AuCl6Cs2Cu [I4/mmm], (100) facet, thickness t = 7.1 Å; HSE; computed lowest direct band-gap energy E_dir 2.099 eV